First-principles data

## amorphous In-Ga oxide (In:Ga = 1:5), Ga atom (neighbours O at 1.82, 1.85, 1.90 and 1.90 Å; nearest metal Ga at 3.11 Å; 2.47 Å from the defect) at interstitial H (charge +1; as a hydroxyl; nearest metals Ga at 2.3 Å, Ga at 2.5 Å, Ga at 2.6 Å, Ga at 3.0 Å and Ga at 3.2 Å)
LAK ΔSCF on r2SCAN geometries results
remark: not checked against measurements; a learned potential made the glass; without the cell's charged background, about 0.2 eV higher per unit of positive charge
Ga 2p chemical shift in binding energy, referenced to the average of all Ga sites in the defect-free film: 0.32 eV

## vacancy-compensated Sc-doped Pca2₁ HfO2, Sc on 6.25% of cation sites and vacancies on 1.56% of O sites, clamped to the polar phase's (001) plane at -1% biaxial strain, in its own lowest orientation, one quasi-random Hf30Sc2O63 cell
LDA results
remark: not checked against measurements
total energy difference with respect to the Pca2_1 ferroelectric film: 0.0 meV per formula unit

## gaseous SnF4(C2H4), name: (ethylene)tetrafluorotin
binary-encounter-Bethe (BEB) theory on G0W0 levels//ωB97X-D3(BJ) results
remark: not checked against measurements
electron-impact total ionization cross section (TICS) at 15 eV: 0.256 Å²
electron-impact total ionization cross section (TICS) at 20 eV: 2.36 Å²
electron-impact total ionization cross section (TICS) at 30 eV: 6.42 Å²
electron-impact total ionization cross section (TICS) at 50 eV: 10.5 Å²
electron-impact total ionization cross section (TICS) at 70 eV: 12.0 Å²
electron-impact total ionization cross section (TICS) at 100 eV: 12.5 Å²

## bare NiAl(110) surface, surface Ni atom (bonded to 6 Al and 4 Ni, and to Mg of the adsorbate; 0.1 Å below the adsorbate-free surface's top heavy atom; one of 2 alike) beside adsorbed MgCp2 (with a ligand detached from its metal), coverage 1.08 per nm²
RPBE ΔSCF on r2SCAN+rVV10 geometries results
remark: its lab check passed, but had no case like this; partly dissociated, with a bond stretched by over 18%
E_B(Ni 2p3/2) (E_F = 0, calibrated to one experimental line): 852.68 eV
Ni 2p3/2 CLS relative to the substrate component: -0.19 eV

## Zn_5 on clean β-Si3N4(0001), lowest form found, unreacted with the surface
rev-vdW-DF2 results
remark: the same calculation in r2SCAN+rVV10 missed its lab check; the intact adatom is only metastable; the surface is metastable, as it has a lower form
energy released per atom when isolated adatoms aggregate into the cluster (positive if exothermic): 0.15 eV
E_detach (one atom to an isolated adatom): 0.20 eV

## O at an interstitial site near the interface between HfO2/SiO2 and strained Si0.5Ge0.5(001) (in-plane lattice parameter of Si), 0.8 Å into the amorphous SiO2 from interface 1, the upper (001) face of Si0.5Ge0.5 against SiO2, bonded to 2 Si at charge 0, bonded to 2 Si at charge -2, Fermi level at the VBM of Si0.5Ge0.5, against O2 molecules
HSE06 results
remark: one site in one model; includes a wider rearrangement of the stack; its rebonding leaves an atom further out short of a bond; not converged with the cell's size; its depth differs with its charge; not checked against measurements
formation energy for a defect charge of -2: -0.95 eV

## reaction Ir(hfac)(CO)2* → Ir(CO)2* + hfac* on Ir(211) precovered with 2.2 B per nm², 1.82 nm² cell, hfac: hexafluoroacetylacetonate
RPBE//rev-vdW-DF2 results
remark: DFT didn't follow the whole path; it binds differently on the clean surface
difference in gas-referenced transition-state energy between the covered and clean surfaces (covered − clean): 1.21 eV

## α-cristobalite SiO2(101) surface with 4.9 single silanol groups/nm², reaction O-P(NMe2)2* + H2O → O-P(NMe2)(OH)* + HNMe2 (co-reactant's ligand exchange; following O-H* + P(NMe2)3 → O-P(NMe2)2* + HNMe2; the grafted P is bonded to one O of the surface), 1.63 nm² cell
HSE06-D3(BJ)//r2SCAN+rVV10 results
remark: not checked against measurements
pre-reaction adsorption energy (negative = energetically favorable): -0.77 eV
ΔE_rxn (separated reactants → separated products): -0.03 eV
reaction energy from isolated reactants to adsorbed products (before desorption): -0.79 eV
desorption energy E_des of the gaseous product: 0.77 eV

## antimony on Si sites in the B20 CoSi(001) / N-terminated TiN(111) coincidence interface, one solute atom per 1.15 nm², matched at 6:15 surface cells, rotated by 0°, TiN strained by 1.5% and -2.4%
PBEsol results
remark: the same calculation in r2SCAN missed its lab check; an idealized interface, with no sites tried inside the TiN; the interface was relaxed in a higher electronic state
Rice-Wang change in work of separation per solute atom, solute on the TiN fracture surface (negative if embrittling): -0.30 eV

## amorphous gallium-zinc oxide (1:5 Ga:Zn), Zn atom (bonded to 4 O; 3.90 Å from the defect) at interstitial H (charge -1; as a hydroxyl; nearest metals Zn at 2.4 Å, Zn at 2.5 Å, Zn at 2.6 Å, Zn at 2.6 Å and Zn at 2.8 Å)
LAK on r2SCAN geometries results
remark: such values missed their lab check; a learned potential made the glass; it may ionize in a larger cell; metals trap two of the electrons, and in HSE06 such forms are almost never as stable as charge +1; includes a lasting rearrangement of the glass; the sign means little, as η is near 1
⁶⁷Zn quadrupole coupling constant (C_Q): 24.7 MHz

## RuOF4 adsorbed on Ru(0001) precovered with 9.8 O per nm², 1.02 nm² cell
rev-vdW-DF2 results
remark: the layer rearranges into a higher form than its reference, and a lower one may exist
net Bader charge of the adsorbate: -1.37 e
ΔWF on adsorption: 1.03 eV
upper end of the adsorbate's harmonic vibrational spectrum: 628 cm⁻¹

## the aqueous cleavage of the Si-Sb bond of SiF3-SbH2 (a cluster model of antimony-doped silicon) by F⁻, 3 further explicit waters, etchant at 1 mol/L, associative path
LC-ωPBE-D3(BJ)/SMD//B3LYP-D4 results
remark: this method missed its lab check
ΔG(TS4) vs. separated reactants (H transfer, 25 °C): 2.6 kJ mol⁻¹
Gibbs free energy of the product complex relative to the separated reactants at 25 °C: -93.8 kJ mol⁻¹

## gas-phase ion-pair formation e⁻ + Zr(NMe2) → Zr⁻ + NMe2⁺ (rearranged) + e⁻
ωB97M-V//ωB97X-D3(BJ) results
remark: not checked against measurements; a ground state's spin is unsure; an atom's spin-orbit lowering may be too small
thermochemical threshold at 0 K: 8.89 eV

## F grain-boundary diffusion in fcc Rh along the Σ5 (210)[001] symmetric tilt boundary
PBEsol results
remark: the same calculation in r2SCAN missed its lab check
segregation energy from the Rh lattice interior, most stable bulk site as reference (negative = stable segregation): -1.39 eV

## B absorbed interstitially beneath the Si/Ti mixed-terminated (131) surface of C54-type TiSi2, axes a < b < c, 1.4 B atoms/nm², most stable site up to 2.15 Å deep
r2SCAN+rVV10 on rescaled rev-vdW-DF2 geometries results
remark: the same calculation in rev-vdW-DF2 missed its lab check on pure metals
energy of absorption per B atom from BH3 gas with release of 3/2 H2 gas (negative if exothermic): -1.15 eV
energy with respect to surface-adsorbed B: -0.35 eV

## Si40C44H60 model of a-SiC:H at 42 at% H, reaction Si-H + CH3OH → Si-OCH3 + H2 of one molecule with one Si-H bond, at one 1.48 Å bond picked as typical, with the attacked Si bonded to 1 H, 1 C and 2 Si, and the leaving H to 1 Si
r2SCAN+rVV10 results
remark: the glass is a bond-switching model
zero-point contribution to the precursor-state energy (referenced to the gas-phase molecule and pristine glass): 0.09 eV
zero-point vibrational energy (ZPVE) correction to the saddle-point energy relative to the free molecule and the gas-free glass: -0.08 eV
ZPVE correction to the reaction energy (free molecule and guest-free glass as reactants, by-product released to the gas phase): -0.15 eV

## HfO2 in Pca2_1, Si replacing Hf complexed with a Hf-site vacancy, charge -4, C1 symmetry, local vibrational mode: the 3rd highest of 3, mostly of atoms other than the defect's Si
r²SCAN results
remark: its lab check passed, but had no case like this; may lie within the host's longitudinal optical band
change in harmonic wavenumber when the defect's silicon-28 atom is replaced by silicon-30: -2.6 cm⁻¹
harmonic isotopic shift on replacing ¹⁶O with ¹⁸O at a site 1.66 Å from the defect's Si: -18.6 cm⁻¹

## otherwise H-terminated 4H-SiC(000-1) with bilayer steps, reaction BH2* → BH* + H* (decomposition of an adsorbed fragment; the group's H moves to a surface Si atom that is two bonds from its site) at two neighbouring atoms of a step's edge (Si-BH2 and bare Si), 2.62 nm² cell
r2SCAN+rVV10 results
R(H-Si) in the transition-state geometry, new bond: 1.58 Å
d(B–H) at the TS (bond cleaved): 1.93 Å
lower bound on ν_imag at the transition state: 308 cm⁻¹

## amorphous InGaZnO_x (In/Ga/Zn molar ratio 2/3/1), O atom (bonded to 2 In and 2 Ga; to 1 In and 2 Ga without the defect; 2.42 Å from the defect) at an O vacancy with one H 5.5 Å away (charge +1; as H on metal; the missing O was bonded to 1 In and 2 Ga; the metals nearest to the vacant site are Ga at 1.8 Å, Ga at 2.1 Å, In at 2.3 Å, Ga at 2.8 Å and Ga at 3.3 Å)
HSE06 on r2SCAN geometries results
remark: such values missed their lab check; a learned potential made the glass
C_Q(¹⁷O): 4.12 MHz

## AlH(CH3)_ad on the RhAl(110) facet terminated by both Al and Rh and already bearing Cl adatoms at an areal density of 5.9 nm⁻², 1.01 nm² cell
r2SCAN+rVV10//rev-vdW-DF2 results
remark: the same calculation in rev-vdW-DF2 missed its lab check on clean surfaces
ΔE_form with Al(s) and CH4(g) as reference states: -1.56 eV

## added oxygen atom in amorphous Mo36Si18N46, in one cell, at the highest saddle of the easiest endless path, with nearby atoms Si 1.61, Mo 1.89, N 2.22 Å away, without zero-point energy
RPBE on rescaled r2SCAN geometries results
remark: not checked against measurements; for H in metallic glasses such barriers are mostly above the measured ones; a learned potential made the glass
permeation activation energy E_P per atom relative to O2 gas in its triplet state: -0.25 eV
diffusion energy barrier: 2.43 eV

## HfZrO4 in Pc, Sc replacing Hf complexed with Si replacing Hf, polar orthorhombic phase, Hf and Zr in alternate (001) planes, charge 0, spin 1/2, about C1 symmetry, nucleus: Zr with 7 O at 2.01 to 2.50 Å, 2.5 Å from the atom with the most spin
r2SCAN on HSE06 geometries results
remark: a lower, rearranged state exists; the isotropic part is numerically unsure by about 3 MHz; the isotropic part lacks core polarization; in a test radical the isotropic part was over 25% off the all-electron value
a_iso(⁹¹Zr): 2.19 MHz

## amorphous In-Ga oxide (In:Ga = 1:1), In atom (bonded to 4 O; to 5 O without the defect; 3.87 Å from the defect) at an O vacancy (charge +2; the missing O was bonded to 1 In and 2 Ga; nearest metals Ga at 2.1 Å, In at 2.3 Å, Ga at 2.4 Å, Ga at 3.0 Å and In at 3.5 Å)
HSE06 on r2SCAN geometries results
remark: such values missed their lab check, which had only other elements; a learned potential made the glass
¹¹⁵In C_Q: 328 MHz

## bare Cu2O(111) surface, surface Cu atom (bonded to 2 O, and to Cl of the adsorbate; level with the adsorbate-free surface's top heavy atom) beside reacted Si2Cl6 (split into Cl4Si2 (on Cu and O) and 2 × Cl (on Cu)), coverage 0.81 per nm²
HSE06 ΔSCF on r2SCAN+rVV10 geometries results
remark: its lab check passed, but had no case like this; another termination may be more stable; the surface is metastable, as it has a lower form; its calibration, in a metal, may not carry over; other products may be lower; less sure, as electrons probably drifted into a level that the hole pulls down; less sure for a transition metal in a compound
Cu 2p3/2 BE (vs. E_vac of the adsorbate-free surface, one-point calibration to experiment): 937.31 eV

## a single Pt adatom on monolayer MoS2 under 3% of biaxial tension
r2SCAN+rVV10 results
closest S separation at the diffusion saddle point (lowest-barrier hop): 2.21 Å
saddle-point height over the outermost atom of the clean surface, lowest-energy hopping path: 1.19 Å
QTAIM (Bader) charge at the saddle point of the lowest-barrier hop: 0.11 e
absolute value of the Hirshfeld-projected spin moment on the adatom, easiest-hop TS: 0.00 μ_B

## bare Ni(111) substrate, ordered monolayer of the thiol C12H10S (R-SH → RS* + ½ H2, R = biphenyl-4-yl), 3.21 molecules per nm², 1 per cell
optB88-vdW on rev-vdW-DF2 geometries results
remark: this kind of calculation missed its lab check; such changes were mostly too negative; noisy by about 0.05 eV
work function change upon coating: -1.39 eV

## near-interface C dangling bond with three Si neighbours in SiO2 on the polar 4H-SiC surfaces, 0.8 Å into the 4H-SiC from interface 2, the C face, (000-1), of 4H-SiC against SiO2, total charge 0, reaction: C• + H2S → C-SH + H
r2SCAN+rVV10 results
remark: one path at one site in one model; the bonds that change differ from those named; not checked against measurements
activation barrier in the forward direction: 2.27 eV

## the reaction W(C6H6)2(g) + 18 CH3CH(CH3)OH(g) → W(s) + 18 CH3C(CH3)O(g) + 12 CH4(g)
rev-vdW-DF2 results
remark: this method missed its lab check, putting depositions too far uphill
electronic contribution to the reaction energy: -2.00 eV
ΔG_rxn (200 °C, each gas at 1 bar): -12.99 eV
ΔG_rxn (300 °C, each gas at 1 bar): -14.94 eV
ΔG_rxn (400 °C, each gas at 1 bar): -16.87 eV

## ScAl in Pm-3m, vacancy-assisted Sn migration, starting from Sn on Sc's site and a vacancy of Sc, whose lowest pair has Sn moved to Al's site
RPBE on r2SCAN geometries results
remark: the same calculation in r2SCAN missed its lab check; the whole cell distorts, so it may depend on the cell's size; may not be converged with the cell's size; an upper bound
Q at fixed vacancy concentration: 0.82 eV

## interstitial H near the interface of Si3N4 on GaN(1-100), 0.0 Å into the GaN from interface 2, bonded to 1 N at charge +1, bonded to 1 Si at charge -1
r²SCAN results
remark: one site in one model; one charge is only metastable; its depth differs with its charge; the same calculation in HSE06 missed its lab check
E(+1/-1) − E_V, with E_V of GaN: 2.86 eV

## MoOBr* decomposition to MoBr* + O* over Mo/N-terminated β-Mo2N(001)
rev-vdW-DF2 results
remark: this method missed its lab check
forward barrier E_a,fwd, referenced to the adsorbed reactant: 1.78 eV

## bare Al(111) substrate, ordered monolayer of the phosphonic acid C8H19O3P (R-PO(OH)2 → RPO3* + H2, R = octyl), 4.84 molecules per nm², 1 per cell
rev-vdW-DF2 results
remark: this kind of calculation missed its lab check; the molecules pull a cation off the surface, and may etch it
film thickness from the topmost atom of the uncoated substrate to the topmost atom of the monolayer, ignoring hydrogen: 12.3 Å